DFT (r2SCAN) predicts that an O atom (bonded to 1 In, 1 Ga and 1 Zn; 2.90 Å from the defect) at an O vacancy holding one H (charge +1; as H on metal; the missing O was bonded to 2 In, 1 Ga and 1 Zn; nearest metals Ga at 1.8 Å, Zn at 2.0 Å, In at 2.5 Å, In at 3.1 Å and In at 3.7 Å) in a-InGaZnO₄ (low density, 5.24 g/cc) (remark: not checked against measurements; a learned potential made the glass; without the cell's charged background, about 0.2 eV higher per unit of positive charge; with the core hole its sign may differ) has an initial-state O 1s binding-energy shift (relative to its element's mean in the defect-free film) of -0.23 eV and an initial-state O 1s binding-energy shift (relative to the same atom without the defect) of -0.24 eV.